When Ti2FeNi9 [P4/mmm] is calculated with r2SCAN, the shear modulus is 107 GPa, the Young's modulus is 275 GPa, the ν is 0.28, the theoretical density is 8.38 g/cm³, the bulk modulus B is 213 GPa and the AU is 0.63.
We ran r2SCAN on Ca3Cu4Zn2 [C2/m] and found that its interband imaginary permittivity ε″ at 3 eV is 5.6 and its interband imaginary permittivity ε″ at 5 eV is 2.8.